{"compound": "H atom adsorbed on Ru(10-15) at a B precoverage of 11.8 nm⁻²", "system": "1.35 nm² cell", "method": "rev-vdW-DF2", "remark": "this method missed its lab check on clean surfaces", "E_form (ref. H2(g)) [eV]": -0.60, "adsorption energy difference from the bare surface (positive if weaker) [eV]": 0.04}
{"compound": "Nb adatom on clean wz-ZnO(10-10), single-adatom limit", "system": "unreacted with the surface", "method": "HSE06+D3(BJ)//r²SCAN+rVV10", "remark": "the same calculation in r2SCAN+rVV10 missed its lab check; rests on an intact structure that is metastable against reacting with the surface", "adsorption energy relative to the isolated gas-phase atom (positive = exothermic) [eV]": 3.29}